Computed values

A Ga atom (bonded to 4 O; 2.86 Å from the defect) at interstitial H (charge -1; as a hydroxyl; nearest metals Ga at 2.4 Å, Zn at 2.7 Å, Ga at 2.9 Å, In at 3.1 Å and In at 3.2 Å) in amorphous InGaZnO_x (In/Ga/Zn molar ratio 1/3/2) was studied in LAK on r2SCAN geometries (remark: such values missed their lab check; a learned potential made the glass; metals trap two of the electrons, and in HSE06 such forms are almost never as stable as charge +1; includes a lasting rearrangement of the glass), where its ⁷¹Ga quadrupolar coupling constant C_Q equals -16.6 MHz.